Calculated properties

sodium praseodymium sulfide (NaPrS$_2$) (space group R-3m); HSE06 (remark: 4f levels left out); calculated least direct gap 3.66 eV
thallium promethium holmium selenide (Tl$_3$Pm$_2$HoSe$_6$) (space group C2/m); r2SCAN+rVV10; formation energy -1.6 eV per atom